## amorphous 5:1:3 indium-gallium-zinc oxide, In atom (bonded to 6 O at 2.09 to 2.24 Å), no defects, quench #3
LAK on r²SCAN geometries results
remark: such values missed their lab check, which had only other elements; a learned potential made the glass
¹¹⁵In C_Q: 140 MHz

## amorphous 1:1:2 indium-gallium-zinc oxide, In atom (bonded to 6 O at 2.07 to 2.33 Å), no defects, quench #1
HSE06 on r²SCAN geometries results
remark: such values missed their lab check, which had only other elements; a learned potential made the glass
¹¹⁵In C_Q: 204 MHz

## amorphous 4:2:3 indium-gallium-zinc oxide, In atom (bonded to 4 O and 1 H; to 5 O without the defect; 2.05 Å from the defect) at an O vacancy holding one H (charge +1; as H on metal; the missing O was bonded to 2 In and 2 Zn; nearest metals Zn at 1.8 Å, Zn at 1.9 Å, In at 2.0 Å, In at 2.6 Å and In at 3.7 Å)
LAK on r²SCAN geometries results
remark: such values missed their lab check, which had only other elements; a learned potential made the glass; the sign means little, as η is near 1
¹¹⁵In C_Q: -331 MHz

## amorphous 2:1:2 indium-gallium-zinc oxide, In atom (bonded to 6 O; 3.51 Å from the defect) at an O vacancy holding two H (charge 0; as two H on metals; the missing O was bonded to 1 In, 1 Ga and 2 Zn; nearest metals Zn at 2.0 Å, Zn at 2.0 Å, Ga at 2.5 Å, In at 2.8 Å and Zn at 3.1 Å)
LAK on r²SCAN geometries results
remark: such values missed their lab check, which had only other elements; a learned potential made the glass; includes a lasting rearrangement of the glass
¹¹⁵In C_Q: 191 MHz